Ga3La2Pt (Imm2) by r2SCAN → volume 23.6 Å³ per atom
GeTaW (P4/nmm) by HSE06 → lowest optical phonon at the zone centre (negative if imaginary) 79.32 cm⁻¹